Simulation summary

At the optB88-vdW level, HfZrV2Ge2 [#107] shows a N(E) within ~0.2 eV of E_F of 0.549 states/eV per atom.

At the BEEF-vdW level, Al2BiAsTe4 [#10] shows a N(E) within ~0.2 eV of E_F of 0.431 states/eV per atom.

At the DFT-r2SCAN level, MgLuPdAg [#216] shows a N(E) within ~0.2 eV of E_F of 0.558 states/eV per atom, a ⟨v_F⟩ of 7.115 10⁵ m/s, a Drude ħω_p (rms average over x, y and z) of 6.701 eV and a direction-averaged ρλ of 8.846 10⁻¹⁶ Ω m².

According to r²SCAN+D3(BJ)-ATM, Pt2CuZn [Fm-3m] has a N(E) within ~0.2 eV of E_F of 0.158 states/eV per atom and a ⟨v_F⟩ of 10.78 10⁵ m/s.

At the r²SCAN+rVV10 level, SrNiSnGe2 [I4mm] shows a N(E) within ~0.2 eV of E_F of 0.361 states/eV per atom.

According to AM05, MgScZnSn [#216] has a N(E) within ~0.2 eV of E_F of 0.764 states/eV per atom and a ⟨v_F⟩ of 5.000 10⁵ m/s.

At the DFT (LDA) level, AuCu4Pd [#216] shows a N(E) within ~0.2 eV of E_F of 0.428 states/eV per atom.

At the WC level, Hf3Ru2Cu [#123] shows a N(E) within ~0.2 eV of E_F of 0.524 states/eV per atom.

According to DFT-HSE06, Hf2Ti2O [P4/mmm] has a N(E) within ~0.2 eV of E_F of 0.503 states/eV per atom.

According to MS-B86bl, ScCu2Ga3 [#191] has a N(E) within ~0.2 eV of E_F of 0.299 states/eV per atom.

At the AM05 level, Nb4W3Mo2 [#164] shows a N(E) within ~0.2 eV of E_F of 0.522 states/eV per atom.

At the r²SCAN+SOC level, Co2NiAl [#123] (uniaxial strain ∥ [110]: -3%) shows a N(E) within ~0.2 eV of E_F of 0.660 states/eV per atom, a largest on-site spin moment of 1.658 μB and a largest single-atom μ_orb (magnitude) of 0.066 μB.

According to DFT-PBEsol, Ba2SrIn [#123] has a N(E) within ~0.2 eV of E_F of 0.991 states/eV per atom, a ⟨v_F⟩ of 2.717 10⁵ m/s, an isotropic shear modulus μ (Hill approximation) of 9.52 GPa, a VRH-averaged elastic modulus E of 23.43 GPa, a c11 of 28.06 GPa and a c12 of 7.95 GPa.

According to DFT-HSE06, SrLaAu2P2 [P-3m1] (-1.2% uniaxial strain along [11-20]) has a N(E) within ~0.2 eV of E_F of 0.300 states/eV per atom, a strain-induced change in total energy of 1.498 meV atom⁻¹ and a uniaxial stress (+ tensile, − compressive) of -1.708 GPa.

At the LAK level, AgCuZnPbSe4 [#82] shows a N(E) within ~0.2 eV of E_F of 0.218 states/eV per atom.

According to SCAN, Pd2B [#58] has a N(E) within ~0.2 eV of E_F of 0.257 states/eV per atom.

At the DFT-PBEsol level, ZrNi2Si2 [I4/mmm] (at 2.5 GPa) shows a N(E) within ~0.2 eV of E_F of 0.582 states/eV per atom, an isotropic shear modulus μ (Hill approximation) of 91.51 GPa, a VRH-averaged elastic modulus E of 237.6 GPa, a c11 of 289.6 GPa, a c12 of 122.8 GPa and a c13 of 159.6 GPa.

According to DFT (LDA), Au4AgSn3 [#25] has a N(E) within ~0.2 eV of E_F of 0.389 states/eV per atom.

At the r²SCAN+SOC level, RuIrGeSi [#65] shows a N(E) within ~0.2 eV of E_F of 0.407 states/eV per atom.

According to LAK, BaSrPdAg [#38] has a N(E) within ~0.2 eV of E_F of 0.492 states/eV per atom and a ⟨v_F⟩ of 5.044 10⁵ m/s.

According to r²SCAN+SOC, Li2PdAl [#216] (in the Li2AgAl lattice) has a N(E) within ~0.2 eV of E_F of 0.377 states/eV per atom and a ⟨v_F⟩ of 8.570 10⁵ m/s.

At the DFT (LDA) level, D022 VNi3 [#139] (-1.5% biaxial strain parallel to (001)) shows a N(E) within ~0.2 eV of E_F of 0.688 states/eV per atom and a ⟨v_F⟩ of 2.755 10⁵ m/s.

At the DFT-r2SCAN level, MnFeNiGa [#216] (at a pressure of 10 GPa) shows a N(E) within ~0.2 eV of E_F of 0.517 states/eV per atom, a ⟨v_F⟩ of 2.074 10⁵ m/s, a DOS spin polarization near E_F of 72.77 % and a largest on-site spin moment of 3.049 μB.

According to HISS, NbV2Al3 [C2/m] has a N(E) within ~0.2 eV of E_F of 0.364 states/eV per atom.